{"formula": "slab model of the tetragonal Hf0.5Zr0.5O2 (110) surface (P42/nmc, free-standing, 6 cation layers)", "case": "indexed on a 3.6 × 3.6 × 5.2 Å cell, Hf and Zr in alternate planes, with 1 × (O replaced by NH) on each face per 26 Å² cell", "xc": "HSE06 on r²SCAN+rVV10 geometries", "remark": "not checked against measurements", "energy of the uncleaved crystal above the bulk monoclinic phase (space group P21/c) [meV per cation]": 124.8}
{"formula": "a free-standing (001) film of 6 cation layers cut from tetragonal (P42/nmc) HfO2", "case": "indexed on a 3.6 × 3.6 × 5.2 Å cell, 2×1 cell, bare", "xc": "HSE06 on r²SCAN+rVV10 geometries", "remark": "not checked against measurements", "energy of the uncleaved crystal above the bulk monoclinic phase (space group P21/c) [meV per cation]": 154.7}
{"formula": "a free-standing (110) film of 6 cation layers cut from tetragonal (P42/nmc) ZrO2", "case": "indexed on a 3.6 × 3.6 × 5.2 Å cell, with 1 × (O replaced by NH) on each face per 26 Å² cell", "xc": "one-shot HSE06 on r²SCAN+rVV10 orbitals and geometries", "remark": "not checked against measurements", "energy of the uncleaved crystal above the bulk monoclinic phase (space group P21/c) [meV per cation]": 96.6}